SiClI3 adsorbed on Ni-terminated δ-Ni2Si(100) (axes b < a < c) by RPBE//rev-vdW-DF2 (remark: the same calculation in rev-vdW-DF2 missed its lab check; some starts fell apart, so it may be short-lived) → adsorption energy E_ads (negative = bound) -0.55 eV, E_f (vs. HCl(g), SiH4(g), HI(g), H2(g)) -2.95 eV